Calculated properties

GdHfRh₂ intermetallic [P4/mmm, no. 123], pair: Gd Hf; PET-OMATPES scaled to r²SCAN, in a cluster expansion on structures that the potential relaxed and DFT didn't; order–disorder T_c (MLIP cluster expansion, rescaled to DFT) 1030 K; onset temperature of the fully disordered phase (DFT-scaled ML-potential cluster expansion) 1040 K; DFT-scaled ordering energy (ML potential cluster expansion) 40 meV per atom
Ca₂HfO₄ (calcium hafnium oxide) [Pbam, no. 55], pair: Ca Hf; PET-MAD scaled to r²SCAN, in a cluster expansion on structures that the potential relaxed and DFT didn't (remark: or higher); order–disorder T_c (MLIP cluster expansion, rescaled to DFT) 4000 K; onset temperature of the fully disordered phase (DFT-scaled ML-potential cluster expansion) 4000 K